Simulation summary

We ran Boltzmann equation in the hybrid HSE06, with Al's mass set to 114.8 on ZnAlSbTe (space group R3m, rhombohedral) (temperature: 300, grain: 20, mass of: Al, mass: 114.8) and found that its direction-averaged κ_L (20 nm grains, 300 K, HSE06 phonon BTE, one element's mass modified) is 3.07 W/m-K.

We ran Boltzmann equation in the hybrid HSE06, with Ga's mass set to 27 on spinel ZnGa2O4 (space group Fd-3m) (temperature: 300, grain: 20, mass of: Ga, mass: 27.0) and found that its direction-averaged κ_L (20 nm grains, 300 K, HSE06 phonon BTE, one element's mass modified) is 7.14 W/m-K.

We ran Boltzmann equation in the hybrid HSE06, with Mg's mass set to 200.6 on MgHg4Te5 (space group I-4, tetragonal) (temperature: 300, grain: 20, mass of: Mg, mass: 200.6) and found that its direction-averaged κ_L (20 nm grains, 300 K, HSE06 phonon BTE, one element's mass modified) is 0.47 W/m-K.

We ran Boltzmann equation in the hybrid HSE06, with Sc's mass set to 69.7 on perovskite NdScO3 (temperature: 300, grain: 20, mass of: Sc, mass: 69.7) and found that its direction-averaged κ_L (20 nm grains, 300 K, HSE06 phonon BTE, one element's mass modified) is 2.02 W/m-K.

We ran Boltzmann equation in the hybrid HSE06, with S's mass set to 127.6 on MgBeS2 (space group I-42d) (temperature: 300, grain: 20, mass of: S, mass: 127.6) and found that its direction-averaged κ_L (20 nm grains, 300 K, HSE06 phonon BTE, one element's mass modified) is 4.75 W/m-K.

We ran Boltzmann equation in the hybrid HSE06, with Sb's mass set to 74.9 on CuAl3Sb2Te2 (space group P-4m2) (temperature: 300, grain: 20, mass of: Sb, mass: 74.9) and found that its direction-averaged κ_L (20 nm grains, 300 K, HSE06 phonon BTE, one element's mass modified) is 2.74 W/m-K.

We ran Boltzmann equation in the hybrid HSE06, with Co's mass set to 27 on CaCo2O4 (space group Pnma) (temperature: 300, grain: 20, mass of: Co, mass: 27.0) and found that its direction-averaged κ_L (20 nm grains, 300 K, HSE06 phonon BTE, one element's mass modified) is 11.62 W/m-K.